Calculated properties

At the PBE0-D3(BJ)/SMD//B3LYP-D4 level, the aqueous cleavage of the Ge-Si bond of Ge(SiH3)(OH)2-SiH3 (a cluster model of SiGe) by two HF (3 further explicit waters, etchant at 1 mol/L, its parts already together, an alternative to the lowest path found, associative path) (remark: this method missed its lab check; ωB97M-V's barriers for Ge and SiGe are far above those from measured etch rates) shows a Gibbs free energy barrier at 25 °C (largest rise from the reactants or any preceding minimum) of 147.7 kJ mol⁻¹.
At the ωB97M-V/SMD//B3LYP-D4 level, the cleavage of the Ta–O bond by aqueous H2PO4⁻ in the TaO(OH)2-OTaO(OH)2 cluster model of Ta2O5 (3 further explicit waters, etchant at 1 mol/L, an alternative to the lowest path found, a path on which the metal first binds the new group) (remark: this method missed its lab check; rough, as a constrained structure stands in for a saddle; the metal has fewer neighbors than in many solids, so may react far more easily than its film; the metal may hold too few waters; ωB97M-V's barriers on metals are below measured ones; forms with a further bridge, which can be much lower, were left out) shows a Gibbs free energy barrier at 25 °C (largest rise from the reactants or any preceding minimum) of 76.6 kJ mol⁻¹.
At the LC-ωPBE-D3(BJ)/SMD//B3LYP-D4 level, the aqueous cleavage of the Si-N bond of SiH3-NHSiH3 (a cluster model of hydrogen-rich nitride or polysilazane) by water (3 further explicit waters, in pure water, an alternative to the lowest path found, associative path) (remark: this method missed its lab check; ωB97M-V's Si-N barriers are far below those from measured etch rates) shows a Gibbs free energy barrier at 25 °C (largest rise from the reactants or any preceding minimum) of 101.3 kJ mol⁻¹.
At the ωB97M-V/C-PCM//B3LYP-D4 level, the cleavage of the Ge–H bond in the SiGe cluster model Ge(SiH3)3–H by HF in aqueous solution (3 further explicit waters, etchant at 1 mol/L, direct path with no adduct) (remark: this method missed its lab check; ωB97M-V's barriers for Ge and SiGe are far above those from measured etch rates) shows a Gibbs free energy barrier at 25 °C (largest rise from the reactants or any preceding minimum) of 166.5 kJ mol⁻¹ and a base-10 logarithm of the per-bond Eyring rate in s⁻¹ at 25 °C and an etchant concentration of 1 mol L⁻¹ of -16.4.
According to DLPNO-CCSD(T)/CBS//B3LYP-D4 plus ωB97M-V/SMD solvation, H3O⁺-mediated hydrolysis of the P–O bond of PH(O)(OCH2CH3)-OCH2CH3 in water (3 further explicit waters, etchant at 1 mol/L, an alternative to the lowest path found, direct path with no adduct) (remark: this method missed its lab check; a structure keeps a stray imaginary mode; probably too high, as the hydronium must stay beside the bond) has a Gibbs free energy barrier at 25 °C (largest rise from the reactants or any preceding minimum) of 134.4 kJ mol⁻¹.
According to r2SCAN-D4/SMD//B3LYP-D4, the oxidation of the In–N bond in the InN cluster model In(OH)2(H2O)-NH2 by H2O2 in aqueous solution (3 further explicit waters, etchant at 1 mol/L, multistep oxidation) (remark: this method missed its lab check; the metal has fewer neighbors than in many solids, so may react far more easily than its film; the metal may hold too few waters; ωB97M-V's barriers on metals are below measured ones) has a Gibbs free energy barrier at 25 °C (largest rise from the reactants or any preceding minimum) of 103.1 kJ mol⁻¹ and a base-10 logarithm of the per-bond Eyring rate in s⁻¹ at 25 °C and an etchant concentration of 1 mol L⁻¹ of -5.3.
At the LC-ωPBE-D3(BJ)/SMD//B3LYP-D4 level, the aqueous cleavage of the Si-O bond of Si(OH)3-OC2H5 (a cluster model of deposited SiO2) by acid hydrolysis with H3O⁺ (3 further explicit waters, etchant at 1 mol/L, associative path) (remark: this method missed its lab check; probably too high, as the hydronium must stay beside the bond) shows a Gibbs free energy barrier at 25 °C (largest rise from the reactants or any preceding minimum) of 71.4 kJ mol⁻¹ and a base-10 logarithm of the per-bond Eyring rate in s⁻¹ at 25 °C and an etchant concentration of 1 mol L⁻¹ of 0.3.
At the LC-ωPBE-D3(BJ)/SMD//B3LYP-D4 level, HF-mediated Ge–O cleavage of Ge(OH)3-OSi(OH)3 in water (cluster model for the oxide of SiGe) (3 further explicit waters, etchant at 1 mol/L, associative path) (remark: this method missed its lab check) shows a Gibbs free energy barrier at 25 °C (largest rise from the reactants or any preceding minimum) of 33.2 kJ mol⁻¹ and a base-10 logarithm of the per-bond Eyring rate in s⁻¹ at 25 °C and an etchant concentration of 1 mol L⁻¹ of 7.0.
At the DLPNO-CCSD(T)/CBS//B3LYP-D4 plus ωB97M-V/SMD solvation level, aqueous silicon–hydrogen bond oxidation in the SiH2(SiH3)–H cluster model of Si with peracetic acid as the oxidizing agent (3 further explicit waters, etchant at 1 mol/L, multistep oxidation) (remark: this method missed its lab check) shows a Gibbs free energy barrier at 25 °C (largest rise from the reactants or any preceding minimum) of 145.8 kJ mol⁻¹ and a base-10 logarithm of the per-bond Eyring rate in s⁻¹ at 25 °C and an etchant concentration of 1 mol L⁻¹ of -12.8.
According to PBE0-D3(BJ)/SMD//B3LYP-D4, Si-Ge bond rupture by the OH⁻ anion in aqueous media for the native-oxide-capped SiGe cluster model Si(OSiH3)3-GeH3 (3 further explicit waters, etchant at 1 mol/L, associative path) (remark: this method missed its lab check; ωB97M-V's barriers for Ge and SiGe are far above those from measured etch rates) has a Gibbs free energy barrier at 25 °C (largest rise from the reactants or any preceding minimum) of 51.3 kJ mol⁻¹ and a base-10 logarithm of the per-bond Eyring rate in s⁻¹ at 25 °C and an etchant concentration of 1 mol L⁻¹ of 3.8.
According to LC-ωPBE-D3(BJ)/SMD//B3LYP-D4, Si–O bond cleavage in Si(OH)3-OSiH3 (a cluster model of SiO2) by F⁻ in aqueous solution (no further explicit waters, etchant at 1 mol/L, associative path) (remark: this method missed its lab check; with so few waters the separated reactants lie too high, so the etchant seems too reactive) has a Gibbs free energy barrier at 25 °C (largest rise from the reactants or any preceding minimum) of 46.7 kJ mol⁻¹ and a base-10 logarithm of the per-bond Eyring rate in s⁻¹ at 25 °C and an etchant concentration of 1 mol L⁻¹ of 4.6.
According to ωB97M-V/C-PCM//B3LYP-D4, the SiH-NH + HF/H3O⁺ reaction (aq, Si–N cleavage, corner site of the Si4(NH)6 cage model of silicon nitride, other corners bearing H) (3 further explicit waters, etchant at 1 mol/L, its parts already together, an alternative to the lowest path found, direct path with no adduct) (remark: this method missed its lab check; ωB97M-V's Si-N barriers are far below those from measured etch rates) has a Gibbs free energy barrier at 25 °C (largest rise from the reactants or any preceding minimum) of 0.1 kJ mol⁻¹.
According to PBE0-D3(BJ)/SMD//B3LYP-D4, the aqueous cleavage of the Ge-Cl bond of Ge(OH)3-Cl by HF (3 further explicit waters, etchant at 1 mol/L, associative path) (remark: this method missed its lab check) has a Gibbs free energy barrier at 25 °C (largest rise from the reactants or any preceding minimum) of 34.4 kJ mol⁻¹ and a base-10 logarithm of the per-bond Eyring rate in s⁻¹ at 25 °C and an etchant concentration of 1 mol L⁻¹ of 6.8.
At the ωB97M-V/C-PCM//B3LYP-D4 level, the solution-phase oxidation by HO2⁻ of the Ge–Si linkage in Ge(GeH3)(SiH3)(OH)–SiH3 (a cluster mimicking SiGe, with water as solvent) (3 further explicit waters, etchant at 1 mol/L, multistep oxidation) (remark: this method missed its lab check; ωB97M-V's barriers for Ge and SiGe are far above those from measured etch rates) shows a Gibbs free energy barrier at 25 °C (largest rise from the reactants or any preceding minimum) of 45.6 kJ mol⁻¹ and a base-10 logarithm of the per-bond Eyring rate in s⁻¹ at 25 °C and an etchant concentration of 1 mol L⁻¹ of 4.8.
At the LC-ωPBE-D3(BJ)/SMD//B3LYP-D4 level, Si–O bond cleavage in Si(OSiH3)3-OH (a cluster model of SiO2) by H3PO4 together with H3O⁺ in aqueous solution (3 further explicit waters, etchant at 1 mol/L, its parts already together, associative path) (remark: this method missed its lab check) shows a Gibbs free energy barrier at 25 °C (largest rise from the reactants or any preceding minimum) of 53.2 kJ mol⁻¹ and a log10 of the per-bond transition state theory rate in s⁻¹ at 25 °C with 1 M preformed etchant complex of 3.5.
According to ωB97M-V/SMD//B3LYP-D4, the aqueous cleavage of the Si-C bond of Si(CH2SiH3)2F-CH2SiH3 (a cluster model of SiC or SiCO) by water (3 further explicit waters, in pure water, associative path) (remark: this method missed its lab check) has a Gibbs free energy barrier at 25 °C (largest rise from the reactants or any preceding minimum) of 181.5 kJ mol⁻¹ and a common logarithm of the transition-state theory (TST) rate per bond per second in pure water at 25 °C of -19.0.
According to r2SCAN-D4/SMD//B3LYP-D4, the aqueous cleavage of the Ge-Si bond of GeH2(SiH3)-SiH3 (a cluster model of SiGe) by HCl (3 further explicit waters, etchant at 1 mol/L, its parts already together, direct path with no adduct) (remark: this method missed its lab check; ωB97M-V's barriers for Ge and SiGe are far above those from measured etch rates) has a Gibbs free energy barrier at 25 °C (largest rise from the reactants or any preceding minimum) of 154.5 kJ mol⁻¹ and a log10 of the per-bond transition state theory rate in s⁻¹ at 25 °C with 1 M preformed etchant complex of -14.3.
At the PBE0-D3(BJ)/SMD//B3LYP-D4 level, acid hydrolysis of the B-O bond in B(OH)2-OSi(OH)3 (a borosilicate glass cluster model) with H3O⁺ in aqueous solution (3 further explicit waters, etchant at 1 mol/L, an alternative to the lowest path found, associative path) (remark: this method missed its lab check; probably too high, as the hydronium must stay beside the bond) shows a Gibbs free energy barrier at 25 °C (largest rise from the reactants or any preceding minimum) of 68.3 kJ mol⁻¹.
At the LC-ωPBE-D3(BJ)/SMD//B3LYP-D4 level, the aqueous cleavage of the Si-O bond of Si(CH3)(OH)2-OSiH3 (a cluster model of a low-k organosilicate) by HF with acetic acid (3 further explicit waters, etchant at 1 mol/L, its parts already together, an alternative to the lowest path found, associative path) (remark: this method missed its lab check) shows a Gibbs free energy barrier at 25 °C (largest rise from the reactants or any preceding minimum) of 61.4 kJ mol⁻¹.
At the r2SCAN-D4/SMD//B3LYP-D4 level, the Ge–H bond-breaking reaction of Ge(SiH3)(OH)2–H, a cluster model for SiGe, with HF2⁻(aq) (3 further explicit waters, etchant at 1 mol/L, associative path) (remark: this method missed its lab check; ωB97M-V's barriers for Ge and SiGe are far above those from measured etch rates) shows a Gibbs free energy barrier at 25 °C (largest rise from the reactants or any preceding minimum) of 86.2 kJ mol⁻¹ and a base-10 logarithm of the per-bond Eyring rate in s⁻¹ at 25 °C and an etchant concentration of 1 mol L⁻¹ of -2.3.
At the ωB97M-V/C-PCM//B3LYP-D4 level, peracetic acid oxidation of the Ge–Ge bond of the Ge model cluster Ge(GeH3)3–GeH3 in water (3 further explicit waters, etchant at 1 mol/L, one-step oxidation) (remark: this method missed its lab check; B3LYP-D4 and ωB97M-V disagree, so the saddle may be misplaced; probably too high, as this functional overestimates saddles with a long O-O bond; ωB97M-V's barriers for Ge and SiGe are far above those from measured etch rates) shows a Gibbs free energy barrier at 25 °C (largest rise from the reactants or any preceding minimum) of 173.4 kJ mol⁻¹ and a base-10 logarithm of the per-bond Eyring rate in s⁻¹ at 25 °C and an etchant concentration of 1 mol L⁻¹ of -17.6.
At the ωB97M-V/C-PCM//B3LYP-D4 level, the Si-Si cleavage reaction between F⁻(aq) and the Si(OH)3-SiH3 cluster model of silicon (2 further explicit waters, etchant at 1 mol/L, associative path) (remark: this method missed its lab check; B3LYP-D4 and ωB97M-V disagree, so the saddle may be misplaced) shows a Gibbs free energy barrier at 25 °C (largest rise from the reactants or any preceding minimum) of 35.6 kJ mol⁻¹ and a base-10 logarithm of the per-bond Eyring rate in s⁻¹ at 25 °C and an etchant concentration of 1 mol L⁻¹ of 6.6.
At the DLPNO-CCSD(T)/CBS//B3LYP-D4 plus ωB97M-V/SMD solvation level, the aqueous cleavage of the Si-C bond of Si(OSiH3)(OH)2-CH3 (a cluster model of a low-k organosilicate) by acid hydrolysis with H3O⁺ (3 further explicit waters, etchant at 1 mol/L, dissociative path) (remark: this method missed its lab check; probably too high, as the hydronium must stay beside the bond) shows a Gibbs free energy barrier at 25 °C (largest rise from the reactants or any preceding minimum) of 185.1 kJ mol⁻¹ and a base-10 logarithm of the per-bond Eyring rate in s⁻¹ at 25 °C and an etchant concentration of 1 mol L⁻¹ of -19.6.
According to r2SCAN-D4/SMD//B3LYP-D4, the splitting in aqueous solution, by the F⁻ anion with the NH4⁺ cation, of the Si–N bond in the Si(NH2)3-N(SiH3)2 cluster used to model silicon nitride (3 further explicit waters, etchant at 1 mol/L, its parts already together, associative path) (remark: this method missed its lab check; probably overstates the barrier, as another protonated group would leave first; ωB97M-V's Si-N barriers are far below those from measured etch rates) has a Gibbs free energy barrier at 25 °C (largest rise from the reactants or any preceding minimum) of 61.8 kJ mol⁻¹ and a log10 of the per-bond transition state theory rate in s⁻¹ at 25 °C with 1 M preformed etchant complex of 2.0.
According to PBE0-D3(BJ)/SMD//B3LYP-D4, the cleavage of the In–O bond by HCl in water for the In(OH)F(H2O)-OIn(OH)2(H2O) cluster model of In2O3 (3 further explicit waters, etchant at 1 mol/L, its parts already together, a path on which the metal first binds the new group) (remark: this method missed its lab check; the metal has fewer neighbors than in many solids, so may react far more easily than its film; the metal may hold too few waters; ωB97M-V's barriers on metals are below measured ones; forms with a further bridge, which can be much lower, were left out) has a Gibbs free energy barrier at 25 °C (largest rise from the reactants or any preceding minimum) of 39.7 kJ mol⁻¹ and a log10 of the per-bond transition state theory rate in s⁻¹ at 25 °C with 1 M preformed etchant complex of 5.8.
At the LC-ωPBE-D3(BJ)/SMD//B3LYP-D4 level, the aqueous cleavage of the Si-N bond of Si(NH2)F2-NH2 (a cluster model of silicon nitride) by HF2⁻ (3 further explicit waters, etchant at 1 mol/L, associative path) (remark: this method missed its lab check; ωB97M-V's Si-N barriers are far below those from measured etch rates) shows a Gibbs free energy barrier at 25 °C (largest rise from the reactants or any preceding minimum) of 43.6 kJ mol⁻¹ and a base-10 logarithm of the per-bond Eyring rate in s⁻¹ at 25 °C and an etchant concentration of 1 mol L⁻¹ of 5.2.
According to PBE0-D3(BJ)/SMD//B3LYP-D4, the oxidation of the Ge–Si bond in the SiGe cluster model Ge(SiH3)2F-SiH3 by H2O2 in aqueous solution (3 further explicit waters, etchant at 1 mol/L, multistep oxidation) (remark: this method missed its lab check; ωB97M-V's barriers for Ge and SiGe are far above those from measured etch rates) has a Gibbs free energy barrier at 25 °C (largest rise from the reactants or any preceding minimum) of 96.0 kJ mol⁻¹ and a base-10 logarithm of the per-bond Eyring rate in s⁻¹ at 25 °C and an etchant concentration of 1 mol L⁻¹ of -4.0.
According to r2SCAN-D4/SMD//B3LYP-D4, the cleavage of the Si–O bond by HF in water for the Si(OSiH3)(OH)2-OSiH3 cluster model of SiO2 (6 further explicit waters, etchant at 1 mol/L, associative path) (remark: this method missed its lab check) has a Gibbs free energy barrier at 25 °C (largest rise from the reactants or any preceding minimum) of 52.1 kJ mol⁻¹ and a base-10 logarithm of the per-bond Eyring rate in s⁻¹ at 25 °C and an etchant concentration of 1 mol L⁻¹ of 3.7.
At the ωB97M-V/C-PCM//B3LYP-D4 level, the oxidation of the Ge–H bond in the Ge cluster model GeH(GeH3)2-H by H2O2 in aqueous solution (1 further explicit water, etchant at 1 mol/L, one-step oxidation) (remark: this method missed its lab check; B3LYP-D4 and ωB97M-V disagree, so the saddle may be misplaced; probably too high, as this functional overestimates saddles with a long O-O bond; ωB97M-V's barriers for Ge and SiGe are far above those from measured etch rates) shows a Gibbs free energy barrier at 25 °C (largest rise from the reactants or any preceding minimum) of 176.8 kJ mol⁻¹ and a base-10 logarithm of the per-bond Eyring rate in s⁻¹ at 25 °C and an etchant concentration of 1 mol L⁻¹ of -18.2.
According to PBE0-D3(BJ)/SMD//B3LYP-D4, the reaction of Ge(OH)3-H with F⁻ in water that breaks the Ge–H bond (3 further explicit waters, etchant at 1 mol/L, an alternative to the lowest path found, associative path) (remark: this method missed its lab check; ωB97M-V's barriers for Ge and SiGe are far above those from measured etch rates) has a Gibbs free energy barrier at 25 °C (largest rise from the reactants or any preceding minimum) of 148.6 kJ mol⁻¹.
According to ωB97M-V/C-PCM//B3LYP-D4, the cleavage of the Ge–Si bond by HF in water for the Ge(SiH3)(OH)2-SiH3 cluster model of SiGe (3 further explicit waters, etchant at 1 mol/L, associative path) (remark: this method missed its lab check; ωB97M-V's barriers for Ge and SiGe are far above those from measured etch rates) has a Gibbs free energy barrier at 25 °C (largest rise from the reactants or any preceding minimum) of 153.8 kJ mol⁻¹ and a base-10 logarithm of the per-bond Eyring rate in s⁻¹ at 25 °C and an etchant concentration of 1 mol L⁻¹ of -14.2.
According to PBE0-D3(BJ)/SMD//B3LYP-D4, the reaction in which H2O2 oxidizes the Si-Si bond of the silicon model cluster Si(SiH3)2(OH)-SiH3 in water (6 further explicit waters, etchant at 1 mol/L, multistep oxidation) (remark: this method missed its lab check) has a Gibbs free energy barrier at 25 °C (largest rise from the reactants or any preceding minimum) of 82.6 kJ mol⁻¹ and a base-10 logarithm of the per-bond Eyring rate in s⁻¹ at 25 °C and an etchant concentration of 1 mol L⁻¹ of -1.7.